Simulation summary

[HSE06 at r²SCAN's lattice] monoclinic HfO2 (P21/c), B on Hf's site, charge 0, C1 symmetry, local vibrational mode: the 2nd highest of 3 (remark: its lab check passed, but had no case like this): harmonic wavenumber = 1170 cm-1
[DFT (PBEsol)] H-terminated Si(100)-(2×1) (one H per dimer atom), band of the antisymmetric C-H stretch of CH3 bonded to C (2 modes per cell) at the reacting site after the step Si-H* + Si(nPr)Cl3 → Si-Si(nPr)Cl2* + HCl, 1.2 nm² cell (remark: the product may have lower forms): harmonic wavenumber (intensity-weighted mean) = 3020 cm-1
[r²SCAN+rVV10] amorphous SiO2 with 2.1 OSiMe3 and 2.1 OH per nm², band of the antisymmetric deformation of CH3 bonded to Si (18 modes per cell), 1.5 nm² cell (remark: such values missed their lab check in r2SCAN+rVV10; one small patch, and a learned potential made the glass): harmonic wavenumber (intensity-weighted mean) = 1448 cm-1, harmonic wavenumber with D in place of H = 1045 cm-1
[DFT (r2SCAN)] 4H-silicon carbide, O–H defect pair (O_C–H_i), 4H polytype, charge +1, C1 symmetry, local vibrational mode: the 2nd highest of 4, a bend or wag of H across its bonds to Si and Si (remark: the structure may be metastable in r2SCAN): harmonic wavenumber = 1089 cm-1, harmonic wavenumber (¹⁸O in place of ¹⁶O at the defect's O) = 1085 cm-1
[DFT (PBEsol)] β-Si3N4(0001) with 6.0 NH2 and 6.0 NH per nm², band of the antisymmetric N-H stretch of hydrogen-bonded NH2 bonded to Si (one mode per cell) at the reacting site before the step N-MoCl4* + NH3 → N-MoCl3(NH2)* + HCl (earlier: MoCl5 binds at N-H and loses Cl as HCl; one surface proton had also moved), 1.5 nm² cell (remark: such values missed their lab check in r2SCAN+rVV10): harmonic wavenumber = 3401 cm-1
[HSE06 at r²SCAN's lattice] α-gallium nitride, Ge–N defect pair (Ge_Ga–N_i), charge 0, Cs symmetry, local vibrational mode: the 2nd highest of 5, mostly of atoms other than the defect's N: harmonic wavenumber = 941 cm-1
[r²SCAN+rVV10] hydroxylated α-Al2O3(0001), with 15.3 bridging OH per nm², loss peak (mostly the O-H stretch of OH bonded to two Al; the higher in wavenumber of 2 such) in the infrared difference spectrum (after less before, reacting groups only, field normal to the surface, 20 cm-1 line width) of the step O-H* + O-HfCl3* → (O)2HfCl2* + HCl (earlier: HfCl4 binds at O-H and loses Cl as HCl), 1.4 nm² cell (remark: such values missed their lab check in r2SCAN+rVV10; the product may have lower forms): harmonic wavenumber = 3858 cm-1
[ωB97X-D3(BJ)] gaseous RuO3⁺, doublet, cation of: ruthenium trioxide: harmonic wavenumber (mode 1 of 6 in ascending order) = 212 cm-1, harmonic wavenumber (mode 2 of 6 in ascending order) = 342 cm-1, harmonic wavenumber (mode 3 of 6 in ascending order) = 343 cm-1, harmonic wavenumber (mode 4 of 6 in ascending order) = 1030 cm-1, harmonic wavenumber (mode 5 of 6 in ascending order) = 1030 cm-1, harmonic wavenumber (mode 6 of 6 in ascending order) = 1070 cm-1
[DFT (PBEsol)] hydroxylated wurtzite ZnO(10-10), with 3.0 terminal OH, 3.0 bridging OH and 3.0 H2O per nm², band of the torsion of OH bonded to Zn (4 modes per cell), 1.3 nm² cell (remark: such values missed their lab check in r2SCAN+rVV10): harmonic wavenumber (intensity-weighted mean) = 465 cm-1
[RPBE at r²SCAN's lattice] bixbyite In2O3 (Ia-3), interstitial H next to interstitial O, charge +1, C1 symmetry, local vibrational mode: the 3rd highest of 4, a bend or wag of H across its bond to O: harmonic wavenumber (80-site cell, one k-point) = 1031 cm-1
[DFT (r2SCAN)] rutile titanium dioxide (P42/mnm, #136), H interstitial (H_i), charge +1, Cs symmetry, local vibrational mode: the highest of 2, mainly a stretch of O-H (remark: the perfect host has unstable modes in r2SCAN): harmonic wavenumber = 3527 cm-1, harmonic wavenumber (D in place of the defect's H) = 2566 cm-1, harmonic wavenumber (¹⁸O in place of ¹⁶O at an O 0.98 Å from the defect's H) = 3516 cm-1
[DFT (PBEsol)] NH2/H-terminated AlN(10-10) (one NH2 on each surface Al, one H on each surface N), band of the Al-N stretch of NH2 bonded to Al (mixed with the motion of the slab's own bonds; one mode per cell) at the reacting site after the step N-H* + MoO2Cl2 → N-MoO2Cl* + HCl, 0.9 nm² cell (remark: the product may have lower forms): harmonic wavenumber = 713 cm-1